Simulation summary

SmMoO4Cl [C2/m]
functional: DFT-r2SCAN
static dielectric constant κ: 8.7

YCo(CN)6 [P63/mmc]
functional: DFT-r2SCAN
static dielectric constant κ: 3.3

RuO2 [P21/c]
functional: PBEsol+U
static dielectric constant κ: 31.9

AlSiTe [R-3m]
functional: r2SCAN and r2SCAN+rVV10
static dielectric constant κ: 9.4

Ba3Sr3Sb4As2 [P-62m]
functional: r2SCAN and r2SCAN+rVV10
static dielectric constant κ: 13.8

Cd3BeSe4 [P-43m]
functional: r2SCAN and r2SCAN+rVV10
static dielectric constant κ: 9.6

PtSeS [C2/m]
functional: r2SCAN and r2SCAN+rVV10
static dielectric constant κ: 13.8

Pb3Zr2TiO9 [P3m1]
functional: DFT-r2SCAN
static dielectric constant κ: 101.0

MgAlCrO4 spinel [Imma]
functional: r2SCAN+U and HSE06
static dielectric constant κ: 8.4

Cs5Nb2S4Cl9 [Immm]
functional: r2SCAN and r2SCAN+rVV10
static dielectric constant κ: 5.8

Mn3B7O13F boracite
functional: r2SCAN+U and HSE06
static dielectric constant κ: 6.8

SrCrF4 [I4/mcm]
functional: r2SCAN+U and HSE06
static dielectric constant κ: 6.6

BaZrO3 [Imma]
functional: DFT-r2SCAN
static dielectric constant κ: 53.3
expt.: BaZrO3 (perovskite, Pm-3m): static permittivity 43 (298 K)

IrGeP [Pmn21]
functional: DFT-r2SCAN
static dielectric constant κ: 29.1

BaSrMnSe3 [Pnma]
functional: r2SCAN+rVV10 and HSE06
static dielectric constant κ: 11.1

Mn2SiO3(OH)2·H2O [Pca21]
functional: r2SCAN+U+rVV10 and HSE06
static dielectric constant κ: 7.5